{"formula": "the gas-phase reaction [Sn(OH)4]2 → 2 Sn(OH)4", "xc": "a collision-limit estimate on CCSD(T)//PBE0-D3(BJ)", "remark": "not checked against measurements", "upper bound on log10(k∞/s⁻¹) at 200 °C": 6.7, "upper bound on log10(k∞/s⁻¹) at 300 °C": 9.1, "upper bound on log10(k∞/s⁻¹) at 400 °C": 10.8}
{"formula": "reaction Ru(PhEt)(chd)* → Ru(PhEt)* + chd* on Ru(10-15)", "case": "PhEt: ethylbenzene, chd: 1,3-cyclohexadiene", "xc": "harmonic transition-state theory on rev-vdW-DF2", "remark": "this method missed its lab check on barriers", "log10 k_b (s⁻¹ per site, unit coverages) at 300 °C": 1.2, "log10 of the reactive sticking probability at 300 °C": 0.0}
{"formula": "amorphous indium gallium zinc oxide with an atomic ratio of In:Ga:Zn = 1:1:4", "case": "O atom (bonded to 1 In and 3 Zn; 3.78 Å from the defect) at interstitial H (charge -1; as a hydroxyl; nearest metals Zn at 2.3 Å, In at 2.6 Å, Ga at 2.7 Å, In at 2.8 Å and Ga at 2.8 Å)", "xc": "DFT (r2SCAN)", "remark": "not checked against measurements; a learned potential made the glass; it may ionize in a larger cell; metals trap two of the electrons, and in HSE06 such forms are almost never as stable as charge +1; without the cell's charged background, about 0.2 eV higher per unit of positive charge; with the core hole its sign may differ", "initial-state contribution to the O 1s binding energy shift from the average over O atoms in the defect-free film [eV]": -0.13, "O 1s binding energy shift in the initial-state approximation, relative to the same atom without the defect [eV]": 0.00}
{"formula": "amorphous indium gallium zinc oxide with an atomic ratio of In:Ga:Zn = 3:1:1", "case": "Zn atom (bonded to 4 O at 1.90 to 2.04 Å), defect-free, quenched sample 1", "xc": "r²SCAN with semicore states", "remark": "such values missed their lab check; a learned potential made the glass", "⁶⁷Zn quadrupole coupling C_Q (eQV_zz/h) [MHz]": 28.5}